DFT results

Task: estimate the GGA-PBEsol result for the (10-11) Ba<sub>2</sub>Pt<sub>2</sub>Al surface (R-3m) (15.0 Å thick) (remark: doubtful: the cells may differ in a second way, such as a distortion that only some of them made, so their differences needn't come from the stated change).
Answer: density of states N(E) averaged over approximately E<sub>F</sub> ± 0.2 eV 0.656 states/eV per atom

Task: estimate the HISS result for the (0 0 1) MnPt<sub>6</sub>Ni<sub>5</sub> surface (P2/m) (6.5 Å thick) (remark: doubtful: the cells may be in different spin or electronic states, so their differences needn't come from the stated change).
Answer: density of states N(E) averaged over approximately E<sub>F</sub> ± 0.2 eV 0.277 states/eV per atom and spin polarization near the Fermi level -10.60 %